ZrTiC₂ [R-3m] by r²SCAN -> D_calc 5.83 g/cc, energy relative to competing phases 65 meV per atom, cohesive energy per atom 7.32 eV/atom, DOS at the Fermi level 0.13 per eV per atom
SrTi₄(PO₄)₆ [R-3] by r²SCAN+U -> D_calc 3.11 g/cc, energy relative to competing phases -17 meV per atom